Simulation summary

r²SCAN+rVV10 run on Lu2Ni2Al(011) (Immm), treated as non-magnetic finished: workfunction = 3.29 eV
r²SCAN+U run on HgNi7Al16O32 (Cm) finished: magnetization M = 0.04 μB per atom
r²SCAN run on Co4Al3Ge (Pmmm) finished: highest magnetic moment on any atom = 0.78 μB, net magnetization = 0.00 T, magnitude of the spin polarization at the Fermi level = 0.00 %, magnetic energy difference ΔE = E_other − EFM (lowest-energy other order) = -13 meV per magnetic atom
r²SCAN run on LaMg4Al2(151) (Cmmm) finished: surface energy per unit area = 0.96 J/m2
r²SCAN run on Pd3CuGa4 (R3) finished: V/N = 14.5 Å3/atom
r²SCAN run on Rb2TiTe3O12 (R-3m) finished: ion-clamped dielectric constant (r²SCAN) = 3.84
r²SCAN run on Ba2Cu2S3(20-1) (C2/m) finished: surface energy per unit area = 0.40 J/m2
r²SCAN run on Fe8Al (R-3), (5-4-13) surface finished: surface energy per unit area = 2.57 J/m2
r²SCAN run on ZrRh7 (Fm-3m) finished: V/N = 14.4 Å3/atom
HSE run on Gd2Hf2O7 (Fd-3m) finished: V/N = 13.3 Å3/atom
r²SCAN+rVV10 run on La3HgO (Imma), (011) surface finished: workfunction = 3.18 eV
r²SCAN+rVV10 run on BiInO4 (Cmmm) finished: ΔHf = -1.36 eV/atom
r²SCAN+rVV10 run on InSnSb (P3m1), S_i (remark: sensitive to the k-mesh) finished: binding energy Eb of one inserted S atom = 0.05 eV
r²SCAN run on LaRh3(10-12) (P6_3/mmc) finished: surface energy per unit area = 1.72 J/m2
r²SCAN run on Cu3AsSe4 (Pmn2_1) finished: bulk elastic modulus = 68 GPa
r²SCAN run on ScRuGe2 (Pbam) finished: shear modulus = 83 GPa, modulus of elasticity in tension = 210 GPa
the study of doping limits (r²SCAN+rVV10, against HSE06's band edges) run on In2SbP (I-42d) finished: E_CBM − E_pin for n-type doping = -0.77 eV, lowest Fermi level attainable by p-type doping, referenced to the VBM = -0.62 eV, lower of the n-type and p-type doping limits = -0.77 eV
the study of a defect (r²SCAN, against HSE06's band edges) run on MgCd3O4 (P-43m), N_i finished: energy of formation of the defect with the Fermi energy at the gap centre, in the growth limit that favours it = 3.55 eV, formation energy of the interstitial with the Fermi level at midgap, referenced to the pure element = 2.52 eV
r²SCAN run on Cu3Mn3O8 (C2/m), neutral O vacancy, O-rich finished: E_f = 3.02 eV
r²SCAN run on Cu4SnP10 (R3m) finished: density = 4.18 g/cm³, decomposition energy (negative if stable) = -24 meV/atom, cohesive energy of the solid = 3.69 eV/atom
r²SCAN run on ReP3 (Pnma) finished: ΔHf = -0.41 eV/atom
r²SCAN run on Sc5As2Se2 (Cmce) finished: bulk elastic modulus = 81 GPa
r²SCAN, without spin-orbit coupling, averaged at 300 K, over all directions run on Ruddlesden–Popper Sr4Ti3O10 finished: mean hole effective mass mh* = 2.53 m0
r²SCAN+rVV10 run on Mg2Ni3Si Laves phase(01-15), treated as non-magnetic finished: surface energy per unit area = 2.12 J/m2